DFT results

MnCr2TeO8 (Cmmm) by optB88-vdW (remark: not the ground state) => DOS within ~0.4 eV of EF 0.335 states/eV per atom, degree of spin polarisation around EF 52.03 %, maximum site-projected spin moment 2.436 Bohr magnetons
ScZrFeGe2 (C2/m) by hybrid DFT (HSE06) => DOS within ~0.4 eV of EF 0.450 states/eV per atom
Ba3AlSb2O9 (P-3m1), nitrogen dopant on an oxygen site (NO) (next to 2 Sb), 1 in every 18 substituted by DFT (r2SCAN) => DOS within ~0.4 eV of EF 0.039 states/eV per atom
HfZrCSb (P6_3mc), neutral antimony vacancy (VSb), calculated in a cell of 32 atoms by DFT-PBEsol => DOS within ~0.4 eV of EF 0.492 states/eV per atom
TaW6Mo (Cmmm), lead dopant on a molybdenum site (PbMo), 1 in every 4 substituted by DFT (r2SCAN) => DOS within ~0.4 eV of EF 0.426 states/eV per atom
MgZr2Al (I4/mmm) by DFT-PBEsol => DOS within ~0.4 eV of EF 0.852 states/eV per atom
Sr3MgAg8 (Cm), neutral native strontium interstitial (Sr_i), calculated in a cell of 36 atoms by OFR2 (remark: doubtful: a label or description may not fit the structure that was computed) => DOS within ~0.4 eV of EF 0.491 states/eV per atom
TiMoMn4 (F-43m), neutral Mn-on-Ti antisite, 24-atom cell by DFT-PBEsol => DOS within ~0.4 eV of EF 1.366 states/eV per atom, degree of spin polarisation around EF -6.48 %, net spin magnetization integrated over the cell 0.857 Bohr magnetons, maximum site-projected spin moment 2.468 Bohr magnetons
Tl5Te3 (I4/mcm), neutral Tl-on-Te antisite (8-fold site), 32-atom cell by DFT-PBEsol => DOS within ~0.4 eV of EF 0.251 states/eV per atom
CaCu4P2 (R-3m), O substituting for P, 1 in 8 by hybrid DFT (HSE06) => DOS within ~0.4 eV of EF 0.145 states/eV per atom
PtPd3 (I4/mmm), neutral palladium vacancy (VPd) (site 1 of 2), calculated in a cell of 32 atoms by hybrid DFT (HSE06) => DOS within ~0.4 eV of EF 1.189 states/eV per atom
La3RuIn (R3c), Ag substituting for In, 1 in 6 by DFT-PBEsol => DOS within ~0.4 eV of EF 0.884 states/eV per atom